We ran ωB97X-D3(BJ) on an intermediate of the gas-phase ligand exchange Pt(CH3)3Cp + Zn(C2H5)2 → Pt(C2H5)(CH3)2Cp + Zn(C2H5)(CH3) (singlet state, old and new bonds both present) and found that its Pt-H Mayer bond order (additional bond between the two reactants) is 0.15, its C-C distance (additional bond between the two reactants) is 4.22 Å, its C-C Mayer bond order (additional bond between the two reactants) is 0.13 and its total Hirshfeld charge on the first reactant's atoms is -0.15 e.